{"formula": "rhombohedral Ba1 Ni4 O8", "sg": "R-3m", "case": "W_Ni defect (site 1 of 2), 25% W substitution", "xc": "HSE06", "net μ_spin per cell [μ_B]": 4, "largest on-site spin moment [μ_B]": 1.278}
{"formula": "tetragonal Lu2 Mn1 Se4", "sg": "I41/amd", "case": "Ti_Lu defect, 1 of 8 replaced", "xc": "r²SCAN", "net μ_spin per cell [μ_B]": 21, "largest on-site spin moment [μ_B]": 4.475}
{"formula": "tetragonal Ca2 Ni3 P4", "sg": "P-4m2", "case": "neutral V_Ca defect, 36-atom supercell, elemental reference states", "xc": "MACE-MPA-0 (machine-learned potential)", "formation energy E_f [eV]": 3.37}
{"formula": "tetragonal Al5 Fe4 Ni1", "sg": "P4/mmm", "case": "(110) surface plane, 8.1 Å thick", "xc": "r²SCAN", "magnetization M [μ_B/atom]": 0.97}
{"formula": "triclinic Cd5 S2 Te4 Zn1", "sg": "P1", "case": "Sb_Te defect (site 3 of 4), 1 of 8 replaced", "xc": "PET-OMat-S (machine-learned potential)", "energy of substitution [eV]": 1.42}
{"formula": "orthorhombic Al5 Ga1 P3 Sb3", "sg": "Pmm2", "xc": "r²SCAN", "harmonic mean of the directional hole effective masses [mₑ]": 0.266, "VRH shear modulus G [GPa]": 41.44, "VRH Young's modulus [GPa]": 103.7, "Poisson's ratio (Voigt–Reuss–Hill average)": 0.251, "H_V (empirical estimate) [GPa]": 6.258, "longitudinal wave speed c_L in a polycrystal [km s⁻¹]": 5.775}
{"formula": "orthorhombic Cu1 Gd1 O4 Y1", "sg": "Cmcm", "xc": "r²SCAN", "N(E) within ~0.4 eV of E_F [states/eV per atom]": 0.110, "near-E_F spin polarization [%]": 1.30, "largest on-site spin moment [μ_B]": 6.910}
{"formula": "La2CrO6", "sg": "C2/c", "case": "(001) surface, 12.0 Å film", "xc": "HISS+SOC", "ionization potential (IP) [eV]": 6.42}
{"formula": "monoclinic Ca4 S5 Sr1", "sg": "C2/m", "case": "neutral V_Ca defect (site 2 of 2), 30-atom host supercell", "xc": "r²SCAN+D4", "remark": "doubtful: the moment doesn't fit the electron count, so bands are partly filled on this k-mesh", "net μ_spin per cell [μ_B]": 1.667, "largest on-site spin moment [μ_B]": 0.240}
{"formula": "trigonal Al1 Ga7 S2 Se6", "sg": "P3m1", "case": "neutral V_Se defect (site 6 of 6), 48-atom supercell, elemental reference states", "xc": "mBEEF", "remark": "doubtful: it includes the strain energy of another functional's geometry", "formation energy E_f [eV]": 2.85}
{"formula": "tetragonal Ag1 Cu1 Ge2 La1", "sg": "I-4m2", "case": "(100) surface plane, 8.5 Å thick", "xc": "GGA-PBEsol", "surface formation energy [J/m²]": 1.34}
{"formula": "orthorhombic Au2 Ca5 Sn1", "sg": "Fmmm", "case": "neutral Sn_Ca defect (site 1 of 3), 32-atom supercell, elemental reference states", "xc": "GGA-PBEsol", "formation energy E_f [eV]": -0.11}
{"formula": "monoclinic Hg3 Se1 Te2", "sg": "Cm", "xc": "GGA-PBEsol", "V/N [A^3/atom]": 32.7}
{"formula": "hexagonal Bi2 Ga1 Hf6", "sg": "P-62m", "xc": "GGA-PBEsol", "minimum optical phonon frequency ω_min at the Γ point (imaginary modes negative) [1/cm]": 71.65}
{"formula": "Sc2ZrN3", "sg": "Immm", "case": "(001) surface, 9.5 Å film", "xc": "r²SCAN", "N(E) within ~0.2 eV of E_F [states/eV per atom]": 0.312}
{"formula": "LiO2", "sg": "Pa-3", "case": "(001) surface, 12.0 Å film", "xc": "HISS", "computed band-gap energy [eV]": 0.00}